Calculated properties

Calculations on an Au substitutional on Mg (Au<sub>Mg</sub>) (site 3 of 3) in hexagonal Mg<sub>2</sub>ZnO<sub>3</sub> in P-6m2 (1 in 16) with AM05 yield a net spin moment of the cell of 1 μB and a largest spin moment on one atom of 0.428 μB.
Calculations on a neutral H interstitial in Cs2MnTe2 in C2/c (30-atom cell, from the pure elements) with r2SCAN+rVV10 (remark: doubtful: it includes the strain energy of another functional's geometry) yield a formation energy of 1.02 eV.
Calculations on a Mn substitutional on Ru (Mn<sub>Ru</sub>) in half-Heusler TaRuSb (1 in 8) with DFT-PBEsol (remark: doubtful: the moment doesn't fit the electron count, so bands are partly filled on this k-mesh) yield a net spin moment of the cell of 0.664 μB and a largest spin moment on one atom of 0.530 μB.
Calculations on a neutral Si vacancy (next to 1 Ge and 3 Si) in GeSi7 in P-43m (32-atom cell) with DFT-PBEsol yield a mean outward shift of the defect site's first shell of neighbours of -0.172 Å and a largest shift of a host atom of 0.350 Å.
Calculations on the (001) surface plane of tetragonal W<sub>2</sub>Mo in I4/mmm (14.2 Å film) with BLYP yield a work function of 3.24 eV.
Calculations on the (100) surface plane of tetragonal SnMgO<sub>2</sub> in P4/nmm (6.2 Å film) with DFT-PBE yield an ionization potential of 5.50 eV.
With vdW-DF, we obtain for a film with its surfaces parallel to the (010) planes of WMo<sub>2</sub> (about 9 Å thick ({110} on the underlying cubic axes), with Ta for the outermost Mo) a work function of 4.38 eV.
Calculations on the (001) surface of Au3Ag2 in Immm (14.3 Å film) with DFT-PBEsol yield a mean distance to the nearest neighbour of 2.821 Å, a distance between the film's outermost nuclei of 12.78 Å and a shortest distance between two atoms of 2.796 Å.
Calculations on CoNiSi4 in R-3m with DFT-r2SCAN yield a density of states within about 0.2 eV of the Fermi level of 0.166 states/eV per atom.
With DFT-PBE, we obtain for the (11-20) surface of SrCaSTe in R3m (6.6 Å film) a mean distance to the nearest neighbour of 2.910 Å, a distance between the film's outermost nuclei of 4.934 Å and a shortest distance between two atoms of 2.755 Å.
With DFT-PBE, we obtain for a 2D sheet of Sn<sub>3</sub>S<sub>5</sub>Se a lattice constant a of 6.454 Å, a mean distance to the nearest neighbour of 2.610 Å, a height between the outermost atoms of 3.108 Å and a mean distance from Sn to its 6 nearest neighbours of 2.622 Å.
With DFT-PBEsol, we obtain for the (010) surface plane of orthorhombic Ti<sub>2</sub>NbN<sub>3</sub> in Immm (6.5 Å film) a density of states within about 0.2 eV of the Fermi level of 0.420 states/eV per atom.